crystal, functional, distance to the nearest Ru atom at the step's foot [Å], adatom Bader charge at the step's foot [e], absolute value of the Hirshfeld magnetic moment at the step's foot [μB]
"single iron adatom at an A-type step, with its square microfacet, on Ru(0001)", GGA-PBEsol, 2.40, 0.32, 2.86